formula	space group	case	method	remark	result
added zinc atom in amorphous SiO2 of normal density made by bond switching	-	for q = +1, averaged over cells with only the lowest-energy site of each counted	r2SCAN	this method missed its lab check; the glass is a bond-switching model	distance from Zn to its nearest atom 2.13 Å
Si (elemental silicon)	Fd-3m, cubic	interstitial zinc atom at the Frank partial dislocation bounding an extrinsic stacking fault, Burgers vector 1/3⟨111⟩, line along ⟨110⟩, fault plane (111), core structure: 5/7 ring, with every atom fourfold, one defect per 15.4 Å of line	r2SCAN	-	distance from Zn to its nearest atom (in the bulk, charge +1) 2.46 Å; Löwdin charge of Zn (in the bulk, charge +1) 1.24 e; Hirshfeld moment of Zn (in the bulk, charge +1) 0.15 μB
Co (cobalt metal)	P63/mmc, hexagonal	Zn_Co at a basal <a>-type edge dislocation, b = 1/3⟨11-20⟩, line direction ⟨1-100⟩, slip plane (0001), one defect per 8.7 Å of dislocation line	RPBE	-	distance from Zn to its nearest atom (in the bulk) 2.54 Å; Löwdin charge of Zn (in the bulk) 0.89 e; Hirshfeld moment of Zn (in the bulk) 0.08 μB
Ir	Fm-3m	Zn on Ir's site at the 1/2⟨110⟩ edge dislocation, Burgers vector 1/2⟨110⟩, line along ⟨112⟩, glide plane (111), one defect per 9.4 Å of line	PBEsol	-	distance from Zn to its nearest atom (in the bulk) 2.71 Å; Löwdin charge of Zn (in the bulk) 1.04 e
single Zn interstitial in amorphous SiOₓ, x = 1.5	-	for q = 0, averaged over cells with only the lowest-energy site of each counted	r2SCAN	this method missed its lab check; the glass is a bond-switching model	distance from Zn to its nearest atom 2.96 Å